## Cl substituting for Ru at the Σ5 (310)[001] symmetric tilt grain boundary in CsCl-type RuAl, substituting on the most compressed Ru site, one solute atom per 0.84 nm²
r2SCAN meta-GGA results
remark: not checked against measurements; the solute relaxes over 1 Å off that site
E_seg relative to a substitutional site in bulk RuAl (negative if bound): 0.41 eV

## (103)[010] symmetric tilt GB of C11b MoSi₂ with an interstitial O solute, lowest-energy interstitial site, one solute atom per 0.99 nm²
r2SCAN meta-GGA results
remark: not checked against measurements
solute segregation energy from a bulk interstitial position in MoSi₂ (negative for binding): -1.35 eV

## gaseous AlMe2(NMe2), name: (dimethylamido)dimethylaluminium
ωB97X-D3(BJ) results
Al–C distance (center to ligand): 1.955 Å
interatomic distance d(Al-N): 1.781 Å
angle subtended at Al by two C atoms: 125 deg
C–Al–N angle: 118 deg

## hydrogen-passivated germanium (001) surface with 2×1 periodicity, reaction Si (second layer) + Ge (top layer) → Si (top layer) + Ge (second layer) (direct exchange between the top two layers; the two bonded atoms swap places directly, with no adatom or vacancy to help), surface cell area 2.56 nm²
transition-state theory on rev-vdW-DF2//r2SCAN+rVV10 results
remark: not checked against measurements
log10 of k in 1/s for the activated step at a temperature of 300 °C: -7.7
log10 of k in 1/s for the activated step at a temperature of 400 °C: -4.4
log10 of k in 1/s for the activated step at a temperature of 500 °C: -2.0

## NiAl(110) slab with Al/Ni termination and a NO adsorbate layer, 0.94 nm² surface supercell
optB88-vdW//rev-vdW-DF2 results
remark: not checked against measurements; the surface itself rearranges; lies above a mixture of thinner and denser layers in rev-vdW-DF2
ΔE_ads per adsorbate (mean, 10.7 nm^-2, negative = exothermic): -1.53 eV

## amorphous Si₃N₄, surface groups: 4.3 NH₂/nm² + 4.3 NH/nm², Mo(CO)6 adsorbed on a full inhibitor layer of butylamine (bound by BuNH2 → C4H11N*; 1.7 per nm²), 1.16 nm² surface unit cell
HSE06-D3(BJ)//r2SCAN+rVV10 results
remark: not checked against measurements; one patch of a glass that a learned potential made; the slab has a lower form
adsorption energy for molecular (undissociated) adsorption, negative if favourable: -0.63 eV

## fifth transition state in the aqueous cleavage of the Si-N bond of Si(NH2)2F-NHSiH3 (a cluster model of silicon nitride) by water (helped by H2PO4⁻), 3 further explicit waters, etchant at 1 mol/L, associative path; at this point: Si-O forms
B3LYP-D4/C-PCM results
Si–N distance to the leaving group: 1.732 Å
imaginary-mode frequency ν_i (magnitude): 50 1/cm
silicon–oxygen separation along the forming bond: 2.598 Å
angle of the bond being formed to the leaving-group bond: 176 deg

## gas-phase dissociation YHEt2⁺ (rearranged) → YHEt + C2H5⁺
ωB97M-V//ωB97X-D3(BJ) results
remark: not checked against measurements
ΔE_diss(0 K): 3.58 eV

## gaseous RuF2(OH), name: difluoro(hydroxo)ruthenium
ωB97M-V//ωB97X-D3(BJ) results
remark: a ground state's spin is unsure
ΔE_relax (anion, neutral geometry → anion geometry): -0.19 eV

## In-Zn-O in the amorphous phase (In:Zn at. ratio 1:3), In atom (neighbours O at 2.04, 2.11, 2.13, 2.14 and 2.44 Å; nearest metal Zn at 3.06 Å; 2.52 Å from the defect) at an O vacancy (charge +1; the missing O was bonded to 2 In and 2 Zn; nearest metals In at 2.0 Å, Zn at 2.4 Å, In at 2.5 Å, Zn at 2.7 Å and Zn at 2.8 Å)
r2SCAN meta-GGA results
remark: not checked against measurements; a learned potential made the glass; it may ionize in a larger cell; this method's Ga and In couplings were 30 to 70% too small in two measured radicals; the isotropic part lacks core polarization; this form is never the stable one in HSE06
a_iso(¹¹⁵In): 191 MHz
¹¹⁵In hyperfine coupling tensor principal component (smallest in magnitude): 185 MHz
second-strongest principal hyperfine coupling to the indium-115 nucleus: 186 MHz
¹¹⁵In A-tensor principal value (largest by absolute value): 202 MHz

## amorphous InGaZnO4 of low density (5.53 g/cm³), O atom (neighbours Ga at 1.84 Å (which has 4 O), Zn at 2.05 Å (4 O), Zn at 2.14 Å (4 O), Zn at 2.21 Å (5 O)), defect-free, quenched sample 5
r2SCAN meta-GGA results
remark: not checked against measurements; a learned potential made the glass
initial-state ΔBE(O 1s) vs. the O mean in the defect-free film: 0.14 eV

## fcc Cu(110) with one adsorbed Cu atom per cell, surface unit cell of area 108 Å²
PBEsol + Boltzmann transport results
remark: the same calculation in r2SCAN missed its lab check
surface diffuseness 1 − p (0 = fully specular): 0.189
dρ/d(1/t) per surface in the thick-film limit, averaged over transport directions: 2.48 μΩ cm nm
surface-scattering contribution to the resistivity–thickness product per surface, thick-film limit, current along [11̄0]: 1.48 μΩ cm nm
surface-scattering contribution to the resistivity–thickness product per surface, thick-film limit, current along [001]: 3.48 μΩ cm nm
diffuse-scattering cross-section of a single defect: 8.4 Å²
added resistivity × thickness versus the clean surface, scaled to one defect per nm²: 1.10 μΩ cm nm

## a-HfO₂ slab with 6.7 surface OH per nm², reaction OH* + FC6H4NH2 → C6H5FN* + H2O, A = 1.19 nm², P = 10 Pa
transition-state theory on HSE06-D3(BJ)//r2SCAN+rVV10 results
remark: r2SCAN+rVV10 missed its lab check on sticking probabilities; a lower path may exist; one patch of a glass that a learned potential made
log₁₀ of the net reaction rate per surface site (s⁻¹) at 150 °C, side reactions ignored: -4.0
log₁₀ of the net reaction rate per surface site (s⁻¹) at 250 °C, side reactions ignored: -0.5
log₁₀ of the net reaction rate per surface site (s⁻¹) at 350 °C, side reactions ignored: 0.2
log₁₀ of the net reaction rate per surface site (s⁻¹) at 450 °C, side reactions ignored: 0.5

## clean Ru(0001) surface, reaction AlH3(NMe3) → AlH2(NMe3)* + H* (AlH3(NMe3) = trihydrido(trimethylamine)aluminium) at a full inhibitor layer of aniline (bound by aniline → C6H6N* + ½ H2; 1.9 per nm²), less one molecule per cell,, A = 1.57 nm², P = 10 Pa
transition-state theory on optB88-vdW//r2SCAN+rVV10 results
remark: not checked against measurements; with estimated vibrations
E_a(from adsorbed state, 250 °C) in the Arrhenius rate law: 0.17 eV
lg(k/s⁻¹) for the reaction starting from the adsorbed state, 250 °C: 11.5
log10 of the reaction probability at 250 °C: 0.0

## the aqueous cleavage of the Si-C bond of SiF3-CH3 (a cluster model of a low-k organosilicate) by HF2⁻, 3 further explicit waters, etchant at 1 mol/L, associative path
DLPNO-CCSD(T)/CBS//B3LYP-D4 plus ωB97M-V/SMD solvation results
remark: this method missed its lab check
maximum Gibbs energy rise from the reactants or any minimum to a later transition state at 25 °C: 120.2 kJ/mol
base-10 logarithm of the per-bond Eyring rate in s⁻¹ at 25 °C and an etchant concentration of 1 mol L⁻¹: -8.3

## unsupported (1̄11) nanosheet comprising 6 cationic layers of m-ZrO₂ (P21/c), 2 substitutional Gd (surface-layer Zr site) and 1 V_O per 44 Å² supercell, clean slab
r2SCAN on r2SCAN+rVV10 geometries results
remark: the same calculation in r2SCAN+rVV10 missed its lab check
segregation energy referenced to dopants in the middle of the film (negative when segregation is favored): -1.028 eV per Gd

## c-silicon, pair made of a substitutional Al impurity and a substitutional Zn impurity, charge 0, spin 1/2, about Cs symmetry, nucleus: Al with 3 Si at 2.40 to 2.41 Å and 1 Zn at 2.88 Å, part of the defect, 4.02 Å from the atom with the most spin
HSE06 hybrid DFT results
remark: the cell is far too small for this state
²⁷Al quadrupolar coupling constant: 28.7 MHz
electric field gradient asymmetry parameter: 0.09
site spin magnetisation (Voronoi-cell integration): 0.009 electrons
net s-electron spin within the atom's projector augmented-wave sphere: -0.001 electrons
atomic p spin population ρ_p (PAW sphere): 0.005 electrons
d-projected spin magnetization within the atom's PAW sphere: 0.001 electrons

## alpha-quartz silica [#154], Bi incorporated on the Si sublattice, total magnetic moment 0 μB for q = +1 and 1 μB for q = 0
HSE06 hybrid DFT results
remark: such energies were too low in their lab check
E_em^vert (e⁻ capture, initial q = +1): 4.43 eV
vertical excitation energy from the defect level to the CBM, initial charge state 0: 7.02 eV
vertical emission energy for recombination of a valence band hole with the defect in charge state 0: 0.80 eV
vertical photoionization energy for hole emission from charge state +1: 3.40 eV

## hydroxylated m-ZrO₂(1̄11), OH_br density = 4.5 nm⁻² (br = bridging), reaction O-H* + Ti(NMe2)4 → O-Ti(NMe2)3* + HNMe2 (first ligand exchange), surface cell area 1.33 nm²
HSE06-D3(BJ)//r2SCAN+rVV10 results
remark: not checked against measurements
binding energy before reaction (negative if bound): -1.97 eV
reaction energy from separated reactants to separated products: -1.99 eV
reaction energy at the most stable site found, from separated reactants to separated products: -3.28 eV
E_rxn with the gaseous product still adsorbed, relative to the separated reactants: -2.02 eV
energy of desorption of the gaseous product: 0.03 eV

## bare W(110), HfCl4 adsorbed on a full inhibitor layer of butyltrihydroxysilane (bound by Si(nBu)(OH)3 → SiC4H11O3* + ½ H2; 5.4 per nm²), 1.48 nm² cell
rev-vdW-DF2//r2SCAN+rVV10 results
remark: not checked against measurements
adsorption energy for molecular (undissociated) adsorption, negative if favourable: -0.35 eV

## Al₃Os₂ [#139], antisite mixing between the sublattices, long-range order parameter 0.00, where 1 is ordered and 0 random, begun with parallel moments, atoms at rest, averaged over directions
r2SCAN + Kubo-Greenwood on PBEsol geometries results
remark: not checked against measurements; the lattice partly rebuilt itself on relaxing; a cell changed shape, which a film might not allow; this functional tends to overestimate metals' moments
single-spin-channel residual resistivity ρ_0 (spin parallel to the initial magnetisation): 600 uOhm cm
spin-resolved residual resistivity for spin opposite to the starting magnetization: 600 uOhm cm

## cleavage of the Ge-N bond by aqueous F⁻ in the Ge(OH)₃-NH₂ cluster model of an oxidized Ge nitride surface, 3 extra explicit H2O, [etchant] = 1 M, associative pathway
ωB97M-V/SMD//B3LYP-D4 results
remark: this method missed its lab check
electronic energy of adduct INT3 minus the sum of the electronic energies of the isolated reactants: -57.2 kJ/mol
ΔE_elec of TS4 (Ge–N cleavage) vs. separated reactants: -35.0 kJ/mol
electronic energy of the post-reaction complex with respect to the separated reactants: -82.3 kJ/mol

## Co–Bi pair (neutral atoms, isolated), lowest electronic state found, unrestricted calculation
scalar-relativistic r2SCAN results
spin-squared expectation value ⟨S²⟩ at 0.35 Å: 6.01
spin-squared expectation value ⟨S²⟩ at 0.4 Å: 2.02
spin-squared expectation value ⟨S²⟩ at 0.45 Å: 2.01
spin-squared expectation value ⟨S²⟩ at 0.5 Å: 2.01
spin-squared expectation value ⟨S²⟩ at 0.6 Å: 2.01
spin-squared expectation value ⟨S²⟩ at 0.7 Å: 2.01

## Br–Cd pair (neutral atoms, isolated), lowest state found, impact parameter b = 0, vs. E_cm
scalar-relativistic MP2 results
remark: not checked against measurements
classical turning point at 1 eV: 1.960 Å
classical turning point at 3 eV: 1.853 Å
classical turning point at 10 eV: 1.655 Å
classical turning point at 30 eV: 1.419 Å
classical turning point at 100 eV: 1.141 Å
classical turning point at 300 eV: 0.908 Å

## amorphous phase of In-Ga-Zn-O with 1:4:1 cation stoichiometry, O atom (bonded to 1 In, 2 Ga and 1 Zn; to 1 In and 2 Ga without the defect; 3.51 Å from the defect) at interstitial H (charge -1; as a hydroxyl; nearest metals Ga at 2.4 Å, Ga at 2.5 Å, In at 2.6 Å, Ga at 2.7 Å and In at 2.9 Å)
HSE06 on r2SCAN geometries results
remark: such values missed their lab check; a learned potential made the glass; metals trap two of the electrons, and in HSE06 such forms are almost never as stable as charge +1; includes a lasting rearrangement of the glass
¹⁷O quadrupolar coupling constant C_Q: 3.64 MHz

## amorphous phase of In-Ga-Zn-O with 3:1:1 cation stoichiometry, O atom (bonded to 3 In and 1 Zn; 3.73 Å from the defect) at interstitial H (charge -1; as a hydroxyl; nearest metals In at 2.6 Å, In at 2.6 Å, In at 3.2 Å, Ga at 3.3 Å and Zn at 3.7 Å)
LAK on r2SCAN geometries results
remark: such values missed their lab check; a learned potential made the glass; metals trap two of the electrons, and in HSE06 such forms are almost never as stable as charge +1
¹⁷O quadrupolar coupling constant C_Q: -1.52 MHz

## 180°-twisted SnS₂ bilayer with AbC AcB stacking, with +4% biaxial strain applied, stacking notation starts at the bottom, capitals mark anions
DFT-LDA results
remark: not checked against measurements
vertical distance between the nearest atomic planes of adjacent layers: 2.639 Å
Δφ (electrostatic potential in vacuum, above minus below): 53.8 mV
in-plane rigid-layer mode frequency: 26.4 1/cm
rigid-layer LBM frequency: 37.2 1/cm
⟨φ⟩_top − ⟨φ⟩_bottom (layer averages of the electrostatic potential at the atoms): 54.0 mV

## amorphous TiO2 with 4.1 OH per nm², reaction [C6H6N]* + MoO2Cl2 → Cl* + [C6H6N]MoO2Cl at a full inhibitor layer of aniline (bound by aniline + OH* → C6H6N* + H2O; 2.7 per nm²), less one molecule per cell,, 1.46 nm² cell, gas at 10 Pa
transition-state theory on HSE06-D3(BJ)//r2SCAN+rVV10 results
remark: not checked against measurements; a higher saddle may lie on the way; an unconfirmed saddle; one patch of a glass that a learned potential made; the separated products may be too high; with estimated vibrations
log₁₀ of the net reaction rate per surface site (s⁻¹) at 250 °C, side reactions ignored: 4.2
log₁₀ of the net reaction rate per surface site (s⁻¹) at 400 °C, side reactions ignored: 4.2
log₁₀ of the net reaction rate per surface site (s⁻¹) at 550 °C, side reactions ignored: 4.1

## In-Ga-O in the amorphous phase (In:Ga at. ratio 1:1), O atom (bonded to 2 In and 1 Ga at 1.85 to 2.12 Å), undefected host, quenched structure no. 1
LAK on r2SCAN geometries results
remark: such values missed their lab check; a learned potential made the glass
¹⁷O quadrupolar coupling constant C_Q: 5.67 MHz

## amorphous In-Ga-Zn oxide (In:Ga:Zn = 5:1:6), O atom (bonded to 1 Ga and 2 Zn at 1.82 to 1.95 Å), defect-free, quenched sample 3
r2SCAN meta-GGA results
remark: such values missed their lab check; a learned potential made the glass
¹⁷O quadrupolar coupling constant C_Q: 3.48 MHz
quadrupolar asymmetry parameter η_Q: 0.67

## Ga-Zn-O in the amorphous phase (Ga:Zn at. ratio 5:1), Ga atom (bonded to 5 O; 2.49 Å from the defect) at interstitial H (charge +1; as a hydroxyl; nearest metals Ga at 2.5 Å, Ga at 2.5 Å, Zn at 2.5 Å, Zn at 2.5 Å and Ga at 2.6 Å)
LAK on r2SCAN geometries results
remark: such values missed their lab check; a learned potential made the glass; includes a lasting rearrangement of the glass; the sign means little, as η is near 1
NQCC C_Q for Ga-71: -25.4 MHz

## wurtzite GaN with 8.33% B on the cation sublattice, single-domain (0001) epitaxial film, -1% biaxial strain, alloy modeled by one Ga₄₄B₄N₄₈ SQS
DFT-LDA results
remark: not checked against measurements
e33: 0.55 C m⁻²
e31: -0.53 C m⁻²
e15: -0.35 C m⁻²
e31,f: -0.67 C m⁻²